Simulation summary

amorphous SiO2 with 1.4 free OH per nm², etch step (*O)SiF3 + HF(g) + H2O(g) → *OH + H2O(g) + SiF4(g) (HF breaking the last Si-O back bond, with H2O as the proton's relay; once the site has reacted with 2 HF), at the Si that starts bonded to F at 1.56, F at 1.57, F at 1.58 and O at 1.59 Å, whose 1.59 Å bond breaks, 1.45 nm² cell; r2SCAN+rVV10 (remark: one patch of a glass that a learned potential made; one site of one small amorphous model; the surface is metastable, as it has a lower form); highest occupied level of the slab relative to the vacuum level before reaction: -7.97 eV; slab conduction band minimum (CBM) including surface states, relative to vacuum, before reaction: -2.32 eV; E_HOMO − E_vac of the slab (after the step, any gaseous product desorbed): -7.72 eV; vacuum-aligned lowest unoccupied level of the product slab, free of gaseous products: -2.12 eV